First-principles data

tetragonal Al4 O12 Sb2 Sr1 (space group I4/m); r²SCAN; modulus of rigidity: 55.1 GPa; Young's modulus: 148 GPa; transverse contraction ratio: 0.34; density: 4.98 g/cm3; bulk modulus: 156 GPa; A^U: 12
tetragonal Pt4 Rh5 (space group I4/mmm); r²SCAN; modulus of rigidity: 122 GPa; Young's modulus: 319 GPa; transverse contraction ratio: 0.31; density: 16.6 g/cm3; bulk modulus: 279 GPa; A^U: 0.20
trigonal Al1 F9 In2 (space group P321); r²SCAN; modulus of rigidity: 39.6 GPa; Young's modulus: 97.7 GPa; transverse contraction ratio: 0.23; density: 3.85 g/cm3; bulk modulus: 53.2 GPa; A^U: 6.1
hexagonal Al1 B8 Ta1 Zr2 (space group P6/mmm); r²SCAN; modulus of rigidity: 174 GPa; Young's modulus: 420 GPa; transverse contraction ratio: 0.21; density: 6.92 g/cm3; bulk modulus: 238 GPa; A^U: 0.68